Simulation summary

| Compound | System | Functional | Remark | Result |
|---|---|---|---|---|
| amorphous Ga-Zn oxide (Ga:Zn = 5:1) | O atom (bonded to 1 Ga and 2 Zn; 2.58 Å from the defect) at interstitial H (charge -1; as a hydroxyl; nearest metals Ga at 2.4 Å, Ga at 2.6 Å, Zn at 2.7 Å, Ga at 3.0 Å and Ga at 3.2 Å) | LAK on r²SCAN geometries | such values missed their lab check; a learned potential made the glass; metals trap two of the electrons; includes a lasting rearrangement of the glass | nuclear quadrupole coupling constant C_Q of ¹⁷O 4.35 MHz |
| amorphous In-Ga-Zn oxide (In:Ga:Zn = 1:3:2) | O atom (bonded to 1 Ga and 3 Zn; 3.01 Å from the defect) at an O vacancy with one H 2.1 Å away (charge -1; as H on metal; the missing O was bonded to 1 In, 1 Ga and 1 Zn; the metals nearest to the vacant site are Zn at 1.5 Å, Ga at 1.6 Å, In at 2.4 Å, Ga at 3.1 Å and Zn at 3.3 Å) | DFT (r2SCAN) | such values missed their lab check; a learned potential made the glass; the structure isn't a minimum in HSE06; metals trap two of the electrons, and in HSE06 such forms are almost never as stable as charge +1 | nuclear quadrupole coupling constant C_Q of ¹⁷O -3.47 MHz; quadrupolar asymmetry parameter ηQ 0.75 |
| amorphous In-Ga-Zn-O (In:Ga:Zn = 1:4:1) | O atom (bonded to 1 In and 2 Ga; 3.76 Å from the defect) at an O vacancy (charge +2; the missing O was bonded to 1 In and 2 Ga; nearest metals In at 1.8 Å, Ga at 2.2 Å, Ga at 2.5 Å, In at 3.2 Å and Ga at 3.5 Å) | HSE06 on r²SCAN geometries | such values missed their lab check; a learned potential made the glass; includes a lasting rearrangement of the glass | nuclear quadrupole coupling constant C_Q of ¹⁷O 6.31 MHz |
| In2O3 with an amorphous structure | O atom (bonded to 4 In; 2.78 Å from the defect) at an O vacancy holding one H (charge +1; as H on metal; the missing O was bonded to 4 In; nearest metals In at 2.3 Å, In at 2.4 Å, In at 2.5 Å, In at 2.6 Å and In at 3.5 Å) | LAK on r²SCAN geometries | such values missed their lab check; a learned potential made the glass | nuclear quadrupole coupling constant C_Q of ¹⁷O 2.51 MHz |
| amorphous In-Ga oxide (In:Ga = 1:2) | O atom (bonded to 1 In and 2 Ga; 2.54 Å from the defect) at an O vacancy holding two H (charge 0; as two H on metals; the missing O was bonded to 2 In and 1 Ga; nearest metals Ga at 1.9 Å, Ga at 2.7 Å, In at 2.9 Å, Ga at 3.2 Å and In at 3.3 Å) | LAK on r²SCAN geometries | such values missed their lab check; a learned potential made the glass | nuclear quadrupole coupling constant C_Q of ¹⁷O 5.98 MHz |
| amorphous In-Ga-O with In:Ga = 1:5 | O atom (neighbours Ga at 1.84 Å (which has 4 O), In at 2.13 Å (5 O), In at 2.18 Å (6 O); 2.51 Å from the defect) at an O vacancy (charge 0; the missing O was bonded to 1 In and 2 Ga; nearest metals Ga at 1.5 Å, Ga at 1.7 Å, In at 2.2 Å, Ga at 3.5 Å and Ga at 3.6 Å) | LAK on r²SCAN geometries | such values missed their lab check; a learned potential made the glass; the sign means little, as η is near 1 | nuclear quadrupole coupling constant C_Q of ¹⁷O 3.51 MHz; quadrupolar asymmetry parameter ηQ 0.91 |
| amorphous Ga-Zn-O with Ga:Zn = 1:2 | O atom (bonded to 2 Ga and 2 Zn; 3.86 Å from the defect) at interstitial H (charge +1; as a hydroxyl; nearest metals Zn at 2.5 Å, Ga at 2.5 Å, Zn at 2.6 Å, Zn at 2.9 Å and Zn at 3.1 Å) | DFT (r2SCAN) | such values missed their lab check; a learned potential made the glass | nuclear quadrupole coupling constant C_Q of ¹⁷O -3.31 MHz; quadrupolar asymmetry parameter ηQ 0.75 |
| amorphous In-Ga-Zn-O (In:Ga:Zn = 2:1:1) | O atom (bonded to 1 In, 2 Ga and 1 Zn; 2.62 Å from the defect) at interstitial H (charge -1; as H on metal; nearest metals Ga at 1.6 Å, In at 2.6 Å, Ga at 2.7 Å, Zn at 2.7 Å and Ga at 2.8 Å) | LAK on r²SCAN geometries | such values missed their lab check; a learned potential made the glass; usually not the lowest form at this charge | nuclear quadrupole coupling constant C_Q of ¹⁷O 1.88 MHz |
| amorphous Ga-Zn oxide (Ga:Zn = 1:1) | O atom (bonded to 4 Zn at 1.94 to 1.99 Å), defect-free, quenched sample 7 | LAK on r²SCAN geometries | such values missed their lab check; a learned potential made the glass | nuclear quadrupole coupling constant C_Q of ¹⁷O 0.74 MHz |
| amorphous In-Zn-O with In:Zn = 2:1 | O atom (bonded to 3 In; 1.61 Å from the defect) at interstitial H (charge +1; as a hydroxyl; nearest metals In at 2.6 Å, In at 2.7 Å, In at 2.8 Å, In at 2.9 Å and In at 3.0 Å) | DFT (r2SCAN) | such values missed their lab check; a learned potential made the glass | nuclear quadrupole coupling constant C_Q of ¹⁷O -4.63 MHz; quadrupolar asymmetry parameter ηQ 0.65 |
| amorphous In-Ga-Zn-O (In:Ga:Zn = 3:2:1) | O atom (bonded to 2 In and 1 Ga; 3.84 Å from the defect) at interstitial H (charge -1; as H on metal; nearest metals In at 1.8 Å, In at 1.9 Å, Zn at 3.0 Å, In at 3.2 Å and Ga at 3.2 Å) | LAK on r²SCAN geometries | such values missed their lab check; a learned potential made the glass; usually not the lowest form at this charge; includes a lasting rearrangement of the glass | nuclear quadrupole coupling constant C_Q of ¹⁷O 2.58 MHz |
| amorphous In-Ga-Zn-O (In:Ga:Zn = 10:1:1) | O atom (bonded to 4 In; 3.88 Å from the defect) at an O vacancy (charge +2; the missing O was bonded to 3 In and 1 Ga; nearest metals Ga at 2.2 Å, In at 2.3 Å, In at 2.8 Å and Ga at 3.9 Å) | HSE06 on r²SCAN geometries | such values missed their lab check; a learned potential made the glass; includes a lasting rearrangement of the glass | nuclear quadrupole coupling constant C_Q of ¹⁷O 3.24 MHz |
| amorphous In-Ga-O with In:Ga = 2:1 | O atom (of a hydroxyl; neighbours In at 2.15 Å (which has 6 O), In at 2.16 Å (6 O); H at 0.969 Å; 0.97 Å from the defect) at interstitial H (charge +1; as a hydroxyl; nearest metals In at 2.5 Å, In at 2.6 Å, In at 2.8 Å, Ga at 2.9 Å and In at 3.0 Å) | DFT (r2SCAN) | such values missed their lab check; a learned potential made the glass; includes a lasting rearrangement of the glass | nuclear quadrupole coupling constant C_Q of ¹⁷O -6.78 MHz; quadrupolar asymmetry parameter ηQ 0.52 |
| amorphous In-Zn-O with In:Zn = 5:1 | O atom (bonded to 3 In and 1 Zn; 3.86 Å from the defect) at an O vacancy holding one H (charge -1; as H on metal; the missing O was bonded to 4 In; nearest metals In at 1.7 Å, In at 2.4 Å, In at 2.4 Å, In at 2.8 Å and Zn at 3.4 Å) | HSE06 on r²SCAN geometries | such values missed their lab check; a learned potential made the glass; metals trap two of the electrons, and in HSE06 such forms are almost never as stable as charge +1 | nuclear quadrupole coupling constant C_Q of ¹⁷O -1.09 MHz |
| amorphous In-Zn oxide (In:Zn = 1:2) | O atom (bonded to 2 In and 2 Zn; 3.61 Å from the defect) at interstitial H (charge -1; as a hydroxyl; nearest metals Zn at 2.2 Å, In at 2.5 Å, Zn at 2.5 Å, Zn at 2.6 Å and Zn at 2.7 Å) | DFT (r2SCAN) | such values missed their lab check; a learned potential made the glass; it may ionize in a larger cell; metals trap two of the electrons, and in HSE06 such forms are almost never as stable as charge +1; includes a lasting rearrangement of the glass; the sign means little, as η is near 1 | nuclear quadrupole coupling constant C_Q of ¹⁷O -1.71 MHz; quadrupolar asymmetry parameter ηQ 0.95 |
| amorphous In-Zn oxide (In:Zn = 1:3) | O atom (bonded to 3 In and 1 Zn; 3.82 Å from the defect) at an O vacancy holding one H (charge -1; as H on metal; the missing O was bonded to 1 In and 3 Zn; nearest metals Zn at 1.9 Å, Zn at 2.1 Å, Zn at 2.1 Å, In at 2.2 Å and Zn at 3.1 Å) | LAK on r²SCAN geometries | such values missed their lab check; a learned potential made the glass; it may ionize in a larger cell; metals trap two of the electrons, and in HSE06 such forms are almost never as stable as charge +1 | nuclear quadrupole coupling constant C_Q of ¹⁷O 3.89 MHz |
| amorphous In-Ga-Zn-O (In:Ga:Zn = 1:2:1) | O atom (bonded to 2 Ga and 1 Zn; to 1 In, 2 Ga and 1 Zn without the defect; 2.82 Å from the defect) at an O vacancy holding one H (charge +1; as H on metal; the missing O was bonded to 1 In and 2 Ga; nearest metals Ga at 1.8 Å, Ga at 2.2 Å, In at 3.3 Å, In at 3.4 Å and Ga at 3.5 Å) | DFT (r2SCAN) | such values missed their lab check; a learned potential made the glass | nuclear quadrupole coupling constant C_Q of ¹⁷O 3.52 MHz; quadrupolar asymmetry parameter ηQ 0.20 |
| amorphous In-Ga-Zn-O (In:Ga:Zn = 4:1:1) | O atom (bonded to 3 In and 1 Ga at 1.95 to 2.20 Å), defect-free, melt-quenched sample 5 | r²SCAN with semicore states | such values missed their lab check; a learned potential made the glass | nuclear quadrupole coupling constant C_Q of ¹⁷O 2.87 MHz |
| amorphous In-Ga-Zn-O (In:Ga:Zn = 2:3:1) | O atom (bonded to 2 Ga and 1 Zn; 3.10 Å from the defect) at an O vacancy with one H 3.0 Å away (charge -1; as H on metal; the missing O was bonded to 2 Ga and 1 Zn; the metals nearest to the vacant site are Zn at 1.8 Å, In at 2.0 Å, In at 2.5 Å, Ga at 3.3 Å and Ga at 3.5 Å) | DFT (r2SCAN) | such values missed their lab check; a learned potential made the glass; metals trap two of the electrons, and in HSE06 such forms are almost never as stable as charge +1; includes a lasting rearrangement of the glass | nuclear quadrupole coupling constant C_Q of ¹⁷O 5.47 MHz; quadrupolar asymmetry parameter ηQ 0.53 |
| amorphous In-Ga-O with In:Ga = 1:1 | O atom (bonded to 3 Ga; 2.53 Å from the defect) at interstitial H (charge -1; as H on metal; nearest metals Ga at 1.7 Å, In at 1.9 Å, Ga at 2.9 Å, Ga at 3.0 Å and In at 3.5 Å) | LAK on r²SCAN geometries | such values missed their lab check; a learned potential made the glass; usually not the lowest form at this charge | nuclear quadrupole coupling constant C_Q of ¹⁷O 4.39 MHz |
| amorphous Ga-Zn-O with Ga:Zn = 1:5 | O atom (bonded to 4 Zn; 3.99 Å from the defect) at interstitial H (charge +1; as a hydroxyl; nearest metals Zn at 2.5 Å, Zn at 2.5 Å, Ga at 2.7 Å, Zn at 2.9 Å and Zn at 3.3 Å) | DFT (r2SCAN) | such values missed their lab check; a learned potential made the glass; the sign means little, as η is near 1 | nuclear quadrupole coupling constant C_Q of ¹⁷O 1.32 MHz; quadrupolar asymmetry parameter ηQ 0.97 |
| amorphous In-Ga-Zn oxide (In:Ga:Zn = 3:1:1) | O atom (bonded to 3 In; 3.69 Å from the defect) at an O vacancy holding one H (charge +1; as H on metal; the missing O was bonded to 3 In and 1 Zn; nearest metals In at 2.1 Å, In at 2.2 Å, Zn at 2.2 Å, In at 2.4 Å and Ga at 2.9 Å) | DFT (r2SCAN) | such values missed their lab check; a learned potential made the glass | nuclear quadrupole coupling constant C_Q of ¹⁷O 2.81 MHz; quadrupolar asymmetry parameter ηQ 0.40 |
| amorphous In-Ga-Zn-O (In:Ga:Zn = 2:1:2) | O atom (bonded to 3 In and 1 Zn; to 2 In and 1 Zn without the defect; 2.51 Å from the defect) at interstitial H (charge -1; as H on metal; nearest metals In at 1.8 Å, In at 2.0 Å, Zn at 2.4 Å, Zn at 2.7 Å and In at 3.2 Å) | HSE06 on r²SCAN geometries | such values missed their lab check; a learned potential made the glass; usually not the lowest form at this charge | nuclear quadrupole coupling constant C_Q of ¹⁷O 1.75 MHz |
| Ga2O3 with an amorphous structure | O atom (bonded to 3 Ga; 3.17 Å from the defect) at an O vacancy (charge +2; the missing O was bonded to 3 Ga; nearest metals Ga at 2.4 Å, Ga at 2.7 Å, Ga at 2.8 Å, Ga at 3.0 Å and Ga at 3.0 Å) | HSE06 on r²SCAN geometries | such values missed their lab check; a learned potential made the glass | nuclear quadrupole coupling constant C_Q of ¹⁷O 5.75 MHz |
| amorphous In-Ga-Zn oxide (In:Ga:Zn = 5:1:3) | O atom (bonded to 2 In, 1 Ga and 1 Zn; 2.57 Å from the defect) at an O vacancy with one H 3.8 Å away (charge -1; as H on metal; the missing O was bonded to 1 Ga and 2 Zn; the metals nearest to the vacant site are In at 1.6 Å, In at 1.8 Å, Zn at 1.9 Å, Zn at 3.5 Å and In at 3.6 Å) | HSE06 on r²SCAN geometries | such values missed their lab check; a learned potential made the glass; it may ionize in a larger cell; metals trap two of the electrons, and in HSE06 such forms are almost never as stable as charge +1 | nuclear quadrupole coupling constant C_Q of ¹⁷O 2.35 MHz |
| amorphous In-Ga-Zn oxide (In:Ga:Zn = 2:1:3) | O atom (bonded to 1 Ga and 2 Zn; 2.60 Å from the defect) at interstitial H (charge +1; as a hydroxyl; nearest metals In at 2.5 Å, In at 2.7 Å, In at 2.8 Å, Zn at 2.9 Å and Zn at 3.1 Å) | HSE06 on r²SCAN geometries | such values missed their lab check; a learned potential made the glass | nuclear quadrupole coupling constant C_Q of ¹⁷O 4.38 MHz |
| amorphous In-Ga-Zn-O (In:Ga:Zn = 1:1:4) | O atom (bonded to 1 In, 1 Ga and 1 Zn; 2.76 Å from the defect) at interstitial H (charge +1; as a hydroxyl; nearest metals Zn at 2.4 Å, Ga at 2.4 Å, Zn at 2.6 Å, In at 2.7 Å and Ga at 3.3 Å) | HSE06 on r²SCAN geometries | such values missed their lab check; a learned potential made the glass; includes a lasting rearrangement of the glass | nuclear quadrupole coupling constant C_Q of ¹⁷O 5.69 MHz |
| amorphous In-Ga-O with In:Ga = 3:1 | O atom (bonded to 1 In and 3 Ga; 3.38 Å from the defect) at an O vacancy (charge 0; the missing O was bonded to 3 In and 1 Ga; nearest metals In at 1.8 Å, In at 2.0 Å, Ga at 2.1 Å, In at 2.7 Å and Ga at 3.7 Å) | HSE06 on r²SCAN geometries | such values missed their lab check; a learned potential made the glass; it may ionize in a larger cell | nuclear quadrupole coupling constant C_Q of ¹⁷O 3.17 MHz |
| amorphous In-Zn oxide (In:Zn = 1:5) | O atom (bonded to 1 In and 2 Zn; 3.53 Å from the defect) at an O vacancy (charge +2; the missing O was bonded to 1 In and 3 Zn; nearest metals Zn at 1.7 Å, Zn at 1.9 Å, Zn at 2.5 Å, In at 2.7 Å and Zn at 3.3 Å) | LAK on r²SCAN geometries | such values missed their lab check; a learned potential made the glass; includes a lasting rearrangement of the glass | nuclear quadrupole coupling constant C_Q of ¹⁷O -2.80 MHz |